{"formula": "Ca3ZnO", "sg": "#221", "xc": "DFT-r2SCAN", "remark": "doubtful", "polycrystalline shear wave velocity [km/s]": 3.404, "Debye temperature from elastic wave velocities [K]": 399.3}
{"formula": "W2Ta3Ni", "sg": "#123", "case": "shear strain of +4.5% between the [001] and [100] directions", "xc": "r2SCAN+SOC", "density of states within about 0.2 eV of the Fermi energy [states/eV per atom]": 0.913, "E_strain [meV atom⁻¹]": 7.217, "τ [GPa]": 3.234}
{"formula": "copper(I) dicyanamide (CuC2N3)", "sg": "#63", "xc": "r2SCAN+D3(BJ)", "volume [Å3/atom]": 12.8}
{"formula": "GdPtSi", "sg": "#109", "xc": "LDA+U+SOC", "density of states within about 0.2 eV of the Fermi energy [states/eV per atom]": 0.610, "maximum local spin moment [Bohr magnetons]": 6.881, "largest orbital moment magnitude on any atom [Bohr magnetons]": 0.007}
{"formula": "rhombohedral aluminum carbide", "xc": "DFT-PBEsol", "calculated E_gap [eV]": 1.24, "lab value": "band gap 2.0 eV (approximate value)"}
{"formula": "In2ZnSiO4", "sg": "C2/m", "xc": "DFT-r2SCAN", "volume [Å3/atom]": 12.1}
{"formula": "CdZn4Se2Te3", "sg": "C2/m", "case": "at 1.5 GPa", "xc": "DFT-r2SCAN", "lattice parameter a [Å]": 13.34, "b lattice parameter [Å]": 3.872, "lattice parameter c [Å]": 9.889, "density [g/cm^3]": 6.753, "mean nearest-neighbor separation [Å]": 2.651, "average distance from the Zn site to its 6 nearest neighbors [Å]": 2.816}
{"formula": "ordered InP0.25Sb0.75", "sg": "#121", "xc": "AM05", "volume [Å3/atom]": 32.8}